Calculated properties

We ran HSE06 on orthorhombic ZrTa2C2 (zirconium tantalum carbide) (space group Immm, #71) and found that its D(E) averaged from about 0.2 eV below to about 0.2 eV above EF is 0.252 states/eV per atom.